Simulation summary

* BaPdP (space group P-6m2): DFT-PBEsol formation energy -0.99 eV per atom
* (10-11) AlZn2Ca4 surface (space group R-3m), 8.7 Å thick film: DFT-HSE06 computed band-gap energy 0.00 eV
* (100) CrNa3O4 surface (space group I-42m), 7.5 Å thick film: DFT-HSE06 computed band-gap energy 0.16 eV
* (010) Pb2CaTe3 surface (space group Immm), 6.4 Å thick film: vdW-DF3-opt1 ionization potential 4.72 eV
* CuKC2 (space group P42/mmc): MS1 computed largest energy gap near the Fermi level 2.034 eV, computed energy gap between occupied and unoccupied states 2.034 eV
* Re2Mo3S10 (space group Cm): HSEsol+SOC (remark: doubtful: the average over energy may be far from the value at the Fermi level itself, and can even change the other way) D(E) averaged from about 0.4 eV below to about 0.4 eV above E_F 0.140 states/eV per atom
* ordered Sc2S2.5Se0.5 (space group C2/m): DFT-HSE06 a-axis length 16.11 angstrom, lattice constant b 3.725 angstrom, lattice constant c 7.668 angstrom, density 3.136 g/cm³, ⟨d_NN⟩ 2.521 angstrom, conventional unit-cell parameter β 105.3 deg
* TeSe2, sheet: DFT (LDA) CBM depth below vacuum 5.45 eV
* (110) ZnPtTi4 surface (space group P4/mmm), 8.8 Å thick film: SevenNet-l3i5 (machine-learned potential) surface formation energy 1.28 J/m²
* (100) Co2BaB2 surface (space group I4/mmm), 12.6 Å thick film: DFT-r2SCAN D(E) averaged from about 0.2 eV below to about 0.2 eV above E_F 0.528 states/eV per atom
* Ga6InP4As3 (space group Cm), neutral missing P atom (site 2 of 4), 42-atom simulation cell: DFT (LDA) (remark: doubtful) total spin moment m_s of the cell 0.000 μ_B, largest atomic spin magnetic moment 0.000 μ_B
* MgZn6Te7 (space group R3m), Al substituting for Zn (site 5 of 6), 1 in 18: vdW-DF-cx (remark: doubtful: it includes the strain energy of another functional's geometry) substitutional energy 1.04 eV
* (101) IrFe5 surface (space group P4/mmm), 10.7 Å thick film: HISS D(E) averaged from about 0.2 eV below to about 0.2 eV above E_F 0.259 states/eV per atom, near-E_F spin polarization -20.39 %, largest atomic spin magnetic moment 3.399 μ_B
* Nb5Ru6Pd (space group Immm), (001) surface, 19.1 Å film: vdW-DF2 computed band-gap energy 0.00 eV
* In5S7 (space group C2/m): DFT-r2SCAN a-axis length 12.73 angstrom, lattice constant b 3.790 angstrom, lattice constant c 11.47 angstrom
* SnMnSe4, neutral missing Se atom (next to 1 Mn and 2 Sn) in a sheet, 36-atom simulation cell: DFT-PBEsol thickness d from the bottommost to the topmost atom 3.229 angstrom, average outward movement of the atoms coordinating the defect site 0.206 angstrom, displacement d_max of the most displaced host atom 0.293 angstrom
* ordered Ba1.5Sr1.5Mg (space group C2/m): vdW-DF-cx D(E) averaged from about 0.4 eV below to about 0.4 eV above E_F 1.094 states/eV per atom
* Zn2CdMgO4 (space group I-4), Ga-on-Cd substitution, substituted fraction x = 1/5: MACE-MPA-0+D3(BJ) (machine-learned potential) substitutional energy -1.63 eV
* ScMo2Al3In (space group Fmm2): MACE-MPA-0 (machine-learned potential) volume 17.6 Å³ per atom
* RuCs4O4, (010) film, with a thickness of about 13 Å, orientation given in the ordered crystal's own axes: HISS ionization potential 4.74 eV
* (100) Pb5Ba3 surface (space group Cmcm), 11.1 Å thick film: r2SCAN+SOC (remark: doubtful: it includes the strain energy of another functional's geometry) surface formation energy 0.51 J/m²
* NaCdSbS3 (space group C2/c): DFT-HSE06 computed direct band gap 2.868 eV
* Zn5Cu4 (space group I4/mmm): SevenNet-l3i5 (machine-learned potential) (remark: doubtful: it relaxed to a cell whose proportions differ from the given one's by over 8%) shear modulus (VRH average) 20.08 GPa, modulus of elasticity (Hill average) 56.93 GPa, elastic stiffness constant C11 137.9 GPa, elastic stiffness constant C12 97.36 GPa, elastic stiffness constant C13 107.3 GPa, elastic stiffness constant C33 141.3 GPa
* delafossite CoPdO2, Nb-on-Co substitution, 25% Nb doping: BEEF-vdW (remark: doubtful: the average over energy may be far from the value at the Fermi level itself, and can even change the other way) D(E) averaged from about 0.4 eV below to about 0.4 eV above E_F 0.460 states/eV per atom
* Bi3Ra2SbO12 (space group C2): PET-MAD-S 1.6 (machine-learned potential) shear modulus (VRH average) 39.65 GPa, modulus of elasticity (Hill average) 100.7 GPa, maximum zone-centre vibrational frequency of the computational cell 620.5 1/cm, ΔE_mix vs. P-31m RaBi2O6 and P-31m RaSb2O6 -4.988 meV/atom, Voigt-Reuss-Hill Poisson ratio ν_VRH 0.270, longitudinal sound velocity v_l (polycrystalline) 4.129 km/s
* (10-10) Al3CuTi2 surface (space group P63/mmc), 4.4 Å thick film: PBEsol+DMFT long-time d-shell moment in the paramagnet (maximum over sites) 0.555 μ_B, maximum equal-time d-shell moment 1.731 μ_B, quasiparticle mass enhancement 1/Z 1.408
* (100) Ni7HfAs2 surface (space group I4/mmm), 5.6 Å thick film: DFT-r2SCAN work function Φ 4.40 eV
* HgAsP (space group R3m): optB88-vdW D(E) averaged from about 0.2 eV below to about 0.2 eV above E_F 0.036 states/eV per atom
* Zr3Fe2Rh (space group P4/mmm): DFT-PBEsol wavenumber of the lowest-lying optical phonon at the Brillouin zone centre (negative if imaginary) 69.65 1/cm
* PdSc2Mg2 (space group I4/mmm): DFT-PBEsol elastic stiffness constant C33 75.78 GPa, elastic stiffness constant C44 49.16 GPa, Voigt-Reuss-Hill Poisson ratio ν_VRH 0.259, longitudinal sound velocity v_l (polycrystalline) 5.207 km/s, speed of sound (shear waves, polycrystal) 2.969 km/s, θ_D from elastic constants 357.6 K
* Rh2O3(II)-type Al2O3, Cd-on-Al substitution, substituted fraction x = 1/16: DFT-PBEsol computed largest energy gap near the Fermi level 4.462 eV, computed energy gap between occupied and unoccupied states 0.000 eV [lab value: undoped Al2O3 (phase not stated): band gap = 8.7 eV (approximate value)]
* VK3O8 (space group I-42m), Ta-on-vanadium substitution, substituted fraction x = 1/4: N12 computed largest energy gap near the Fermi level 1.751 eV, computed energy gap between occupied and unoccupied states 1.100 eV